compound  system  theory  density of states within about 0.4 eV of the Fermi level [states/eV per atom]
bcc vanadium metal  Mg_V center, 1 out of 32  r2SCAN+SOC  1.472